Computed values

* Ti3SbO2 [P-3m1, No. 164], under 9 GPa pressure: HISS calculated band gap 0.00 eV
* Pb2SeTe, freestanding sheet: evGW0@r²SCAN calculated band gap 1.88 eV
* Zn5Mg2Se2Te5 [R3m, No. 160]: hybrid DFT (HSE06) calculated band gap 1.58 eV
* 1T-TiS2 [P-3m1], +1% uniaxial strain along [0001]: HSE06+D3(BJ) calculated band gap 0.58 eV; vs experiment: unstrained TiS2 (C6, P-3m1): optical gap = 0.7 eV (298 K, Ti1+xS2, x near 0)